DFT results

In5Sb3S3 [Pmm2, #25]; DFT-PBEsol; formation energy from the elements -0.2 eV atom⁻¹